Simulation summary

We ran ωB97M(2)//PBE0-D3(BJ) on the gas-phase reaction BH2(NiPr2) → BH3 + iPrN=CMe2 (remark: not checked against measurements; the saddle lies below the separated products) and found that its ΔH‡ (298 K), one step is 190.3 kJ mol⁻¹.

We ran r2SCAN-D4//ωB97X-D3(BJ) on the gas-phase reaction MoO2Br2 + Si(OH)(OSiH3)3 → MoO(OSi(OSiH3)3)(OH)Br2 (second reactant: a molecular model of a lone silanol; surface modeled: silica) (remark: not checked against measurements) and found that its enthalpy of activation at 298 K (singlet pathway, from separated reactants) is 46.1 kJ mol⁻¹.

When the Rh(CO)2 + CH3Cl abstraction channel of the gas-phase RhCl(CO)2 + CH3 reaction is calculated with PW6B95-D3(BJ)//ωB97X-D3(BJ) (remark: the same calculation in ωB97M-V missed its lab check on activation energies), the H(TS) − H(separated reactants) at 298 K on the doublet (S = 1/2) surface is 20.9 kJ mol⁻¹.

When the gas-phase reaction Hdmap → CH3N(CH3)CH2CHCH2 + H2O (Hdmap: 1-dimethylamino-2-propanol) is calculated with rev-vdW-DF2//PBE0-D3(BJ) (remark: the same calculation in ωB97M-V missed its lab check on main-group barriers), the enthalpy of activation at 298 K for a single step is 239.9 kJ mol⁻¹.

When the gas-phase reaction Pb(OiPr)4 → PbH(OiPr)3 + Me2CO is calculated with ωB97M(2)//PBE0-D3(BJ) (remark: not checked against measurements), the ΔH‡ (298 K), one step is 176.9 kJ mol⁻¹.

When the gas-phase reaction Ru(EtCp)(dmpd) + HF → Ru(dmpd)F + EtCpH (dmpd: 2,4-dimethylpentadienyl) is calculated with PBE0-D3(BJ) (remark: not checked against measurements; the saddle lies below the separated products; the barrier from the reactants' complex may be much higher), the enthalpy of activation, ΔH‡, at T = 298 K for a single step, with separated reactants as the zero of enthalpy is 130.0 kJ mol⁻¹ and the ΔS_act at 298 K, 1 bar (one step, reactants at infinite separation) is -141 J/(mol K).

We ran PBE0-D3(BJ) on the gas-phase reaction ZnH(OSiMe3) → Zn + SiMe3(OH) (remark: not checked against measurements) and found that its ΔH‡ (298 K), one step is 273.9 kJ mol⁻¹ and its single-step entropy of the transition state relative to the reactants at 298 K and 1 bar is 9 J/(mol K).

We ran ωB97M(2)//ωB97M-V on the gas-phase reaction Si(CH3)3(OC(CF3)(CHC(CF3)(O))) → Hhfac + Si(CH2)(CH3)2 (Hhfac: hexafluoroacetylacetone (enol)) (remark: the same calculation in ωB97M-V missed its lab check on main-group barriers) and found that its enthalpy of activation at 298 K for a single step is 298.6 kJ mol⁻¹.

When the gas-phase reaction EtCpH → cyclo[C(CHCH3)CHCHCHCH] + H2 (EtCpH: 1-ethylcyclopentadiene) is calculated with ωB97M-V//PBE0-D3(BJ) (remark: this method missed its lab check on main-group barriers), the enthalpy of activation at 298 K for a single step is 410.7 kJ mol⁻¹.

We ran PBE0-D3(BJ)//ωB97X-D3(BJ) on the gas-phase oxidative addition WCp2 + SiH4 → WH(SiH3)Cp2 (remark: the same calculation in ωB97M-V missed its lab check on activation energies; spin-contaminated; strong spin-orbit coupling is left out) and found that its enthalpy of activation at 298 K (singlet pathway, from separated reactants) is 22.6 kJ mol⁻¹.

When the gas-phase reaction of Ru(dmbd)(CO)2 with SiH2Cl2 yielding Ru(SiH2Cl)(dmbd)Cl(CO)2 via oxidative addition (dmbd: 2,3-dimethylbutadiene) is calculated with PW6B95-D3(BJ)//ωB97X-D3(BJ) (remark: the same calculation in ωB97M-V missed its lab check on activation energies; part of the path wasn't followed, so the barrier may be higher), the enthalpy of activation at 298 K (singlet pathway, from separated reactants) is -9.3 kJ mol⁻¹.

When the gas-phase reaction vtms → Si(CH2)(CH3)(CHCH2) + CH4 (vtms: vinyltrimethylsilane, SiC5H12) is calculated with CCSD(T)//PBE0-D3(BJ) (remark: the same calculation in ωB97M-V missed its lab check on main-group barriers), the enthalpy of activation at 298 K for a single step is 372.3 kJ mol⁻¹.

When the gas-phase reaction Y(OtBu)3 + NH3 → Y(NH2)(OtBu)2 + tBuOH is calculated with ωB97M-V//PBE0-D3(BJ) (remark: not checked against measurements; the saddle lies below the separated products; the reactants first form a complex; the barrier from the reactants' complex may be much higher), the enthalpy of activation, ΔH‡, at T = 298 K for a single step, with separated reactants as the zero of enthalpy is -31.9 kJ mol⁻¹, the Gibbs free energy of activation at 298 K and 1 bar (one step, relative to separated reactants) is 21 kJ mol⁻¹, the Gibbs free energy of activation at 500 K and 1 bar (one step, relative to separated reactants) is 57 kJ mol⁻¹ and the Gibbs free energy of activation at 700 K and 1 bar (one step, relative to separated reactants) is 93 kJ mol⁻¹.

We ran r2SCAN-D4//PBE0-D3(BJ) on the gas-phase reaction SiHCl3 + NH3 → SiHCl2(NH2) + HCl (remark: not checked against measurements; the barrier from the reactants' complex may be much higher) and found that its enthalpy of activation, ΔH‡, at T = 298 K for a single step, with separated reactants as the zero of enthalpy is 45.0 kJ mol⁻¹.

When the gas-phase reaction Al(iPr-amd)Cl2 → Al(CH3)Cl2 + CH3CH(CH3)NC(CH3)NCHCH3 (iPr-amd: N,N'-diisopropylacetamidinate) is calculated with ωB97M-V//PBE0-D3(BJ) (remark: this method missed its lab check on main-group barriers; the saddle lies below the separated products; a bond opens before this saddle, over an unknown barrier), the enthalpy of activation at 298 K for a single step is 252.3 kJ mol⁻¹.

When the gas-phase reaction CH3CH(CH3)NC(CH3)NC(CH3)CH3 → CH3C(CH3)NC(CH3)NH + CH3CHCH2 is calculated with RPBE//PBE0-D3(BJ) (remark: the same calculation in ωB97M-V missed its lab check on main-group barriers), the enthalpy of activation at 298 K for a single step is 234.4 kJ mol⁻¹.

When the gas-phase reaction Ge(hfac)2 + H2O → Ge(OH)(hfac) + Hhfac (hfac: hexafluoroacetylacetonato) is calculated with ωB97M-V//PBE0-D3(BJ) (remark: not checked against measurements; the saddle lies below the separated products; the reactants first form a complex; the barrier from the reactants' complex may be much higher), the enthalpy of activation, ΔH‡, at T = 298 K for a single step, with separated reactants as the zero of enthalpy is -3.2 kJ mol⁻¹, the Gibbs free energy of activation at 298 K and 1 bar (one step, relative to separated reactants) is 44 kJ mol⁻¹, the Gibbs free energy of activation at 500 K and 1 bar (one step, relative to separated reactants) is 76 kJ mol⁻¹ and the Gibbs free energy of activation at 700 K and 1 bar (one step, relative to separated reactants) is 109 kJ mol⁻¹.

When the gas-phase reaction GeH3(NMe2) → GeH2 + HNMe2 is calculated with CCSD(T)//PBE0-D3(BJ) (remark: not checked against measurements), the ΔH‡ (298 K), one step is 216.1 kJ mol⁻¹.

We ran r2SCAN+rVV10//PBE0-D3(BJ) on the gas-phase reaction Al(CH3O)(CH3)2 → AlH(CH3)2 + HCHO (remark: the same calculation in ωB97M-V missed its lab check on main-group barriers; the saddle lies below the separated products) and found that its enthalpy of activation at 298 K for a single step is 183.9 kJ mol⁻¹.

When the gas-phase reaction Ge(nBu)Cl3 → GeHCl3 + C4H8 (C4H8: 1-butene) is calculated with r2SCAN-D4//PBE0-D3(BJ) (remark: not checked against measurements), the ΔH‡ (298 K), one step is 304.2 kJ mol⁻¹.

When the gas-phase reaction MoO2Cl2 + SiH4 → MoO2HCl + SiH3Cl is calculated with PBE0-D3(BJ) (remark: not checked against measurements), the enthalpy of activation, ΔH‡, at T = 298 K for a single step, with separated reactants as the zero of enthalpy is 97.5 kJ mol⁻¹ and the ΔS_act at 298 K, 1 bar (one step, reactants at infinite separation) is -136 J/(mol K).

We ran PBE0-D3(BJ)//ωB97X-D3(BJ) on the gas-phase reaction WCl5 + Si(OH)(NH2)3 → W(OSi(NH2)3)Cl4 + HCl (second reactant: a molecular model of a silanol on nitride; surface modeled: silicon nitride) (remark: not checked against measurements; strong spin-orbit coupling is left out) and found that its H(TS) − H(separated reactants) at 298 K on the doublet (S = 1/2) surface is -31.3 kJ mol⁻¹.

When the gas-phase ligand-exchange reaction Si(CH3)4 + AlCl3 → SiCl(CH3)3 + Al(CH3)Cl2 is calculated with r2SCAN-D4//ωB97X-D3(BJ) (remark: not checked against measurements), the enthalpy of activation at 298 K (singlet pathway, from separated reactants) is 100.8 kJ mol⁻¹.

We ran ωB97M(2)//PBE0-D3(BJ) on the gas-phase reaction Ru(EtCp)2 + NH3 → Ru(EtCp)(NH2) + EtCpH (remark: not checked against measurements; the saddle lies below the separated products; the barrier from the reactants' complex may be much higher) and found that its enthalpy of activation, ΔH‡, at T = 298 K for a single step, with separated reactants as the zero of enthalpy is 235.8 kJ mol⁻¹.

We ran PBE0-D3(BJ) on the gas-phase reaction GeEt4 + H2O → GeEt3(OH) + C2H6 (remark: not checked against measurements; the barrier from the reactants' complex may be much higher) and found that its enthalpy of activation, ΔH‡, at T = 298 K for a single step, with separated reactants as the zero of enthalpy is 199.7 kJ mol⁻¹ and its ΔS_act at 298 K, 1 bar (one step, reactants at infinite separation) is -150 J/(mol K).

We ran ωB97M-V//ωB97X-D3(BJ) on the gas-phase ligand exchange NiCl2 + Si2H6 → NiHCl + SiH3SiH2Cl (remark: not checked against measurements; the saddle lies below the separated products) and found that its activation enthalpy ΔH‡ at 298 K for the triplet pathway from isolated reactants is 36.2 kJ mol⁻¹.

We ran r2SCAN-D4//PBE0-D3(BJ) on the gas-phase reaction ScCp3 + HF → ScCp2F + CpH (remark: not checked against measurements; the reactants first form a complex; the barrier from the reactants' complex may be much higher) and found that its enthalpy of activation, ΔH‡, at T = 298 K for a single step, with separated reactants as the zero of enthalpy is -70.7 kJ mol⁻¹.

We ran CCSD(T)//ωB97M-V on the gas-phase reaction MoOCl4 + NH3 → MoOCl3(NH2) + HCl (remark: not checked against measurements; the barrier from the reactants' complex may be much higher) and found that its enthalpy of activation, ΔH‡, at T = 298 K for a single step, with separated reactants as the zero of enthalpy is 60.8 kJ mol⁻¹.

We ran ωB97M(2)//PBE0-D3(BJ) on the gas-phase reaction IrCp(CO)2 + NH3 → Ir(NH2)(CO)2 + CpH (remark: not checked against measurements; the saddle lies below the separated products; the barrier from the reactants' complex may be much higher) and found that its enthalpy of activation, ΔH‡, at T = 298 K for a single step, with separated reactants as the zero of enthalpy is 129.8 kJ mol⁻¹.

When the gas-phase reaction VCp2 + NH3 → VCp(NH2) + CpH is calculated with ωB97M-V//PBE0-D3(BJ) (remark: not checked against measurements; the saddle lies below the separated products; the barrier from the reactants' complex may be much higher), the enthalpy of activation, ΔH‡, at T = 298 K for a single step, with separated reactants as the zero of enthalpy is 165.7 kJ mol⁻¹, the Gibbs free energy of activation at 298 K and 1 bar (one step, relative to separated reactants) is 201 kJ mol⁻¹, the Gibbs free energy of activation at 500 K and 1 bar (one step, relative to separated reactants) is 226 kJ mol⁻¹ and the Gibbs free energy of activation at 700 K and 1 bar (one step, relative to separated reactants) is 251 kJ mol⁻¹.

When the gas-phase reaction H2O + Si(OH)3(Si(OH)3) → SiH(OH)3 + Si(OH)4 (second reactant: a molecular model of an oxygen vacancy, which is an Si-Si bond; surface modeled: silica) is calculated with CCSD(T)//ωB97X-D3(BJ) (remark: not checked against measurements), the enthalpy of activation at 298 K (singlet pathway, from separated reactants) is 128.8 kJ mol⁻¹.

When the gas-phase reaction La(OtBu)3 → La(OH)(OtBu)2 + Me2C=CH2 is calculated with ωB97M-V//PBE0-D3(BJ) (remark: not checked against measurements), the ΔH‡ (298 K), one step is 269.7 kJ mol⁻¹, the one-step activation free energy at 298 K and 1 bar is 268 kJ mol⁻¹, the one-step activation free energy at 500 K and 1 bar is 268 kJ mol⁻¹ and the one-step activation free energy at 700 K and 1 bar is 267 kJ mol⁻¹.